{"compound": "monoclinic SnGe2Te3", "space_group": "Cm", "method": "PBE", "lattice constant a [Å]": 7.771, "lattice constant b [Å]": 4.310, "lattice constant c [Å]": 10.65, "density [g/cm³]": 6.024, "mean distance to the nearest neighbour [Å]": 2.885, "β of the conventional cell [°]": 91.47}
{"compound": "hexagonal-diamond Ge", "system": "(0001) slab, H-passivated thin film, t = 13.4 Å", "method": "rSCAN", "calculated band gap [eV]": 0.21}
{"compound": "trigonal Au3AgIn", "space_group": "P3m1", "system": "(11-20) slab, 6.9 Å thick film", "method": "PBE", "mean distance to the nearest neighbour [Å]": 2.784, "shortest distance between two atoms [Å]": 2.745}
{"compound": "hexagonal NbWAlC", "space_group": "P-6m2", "system": "C-site B (BC), substituted fraction x = 1/8", "method": "PET-OMat-S (machine-learned potential)", "substitution energy [eV]": -0.20}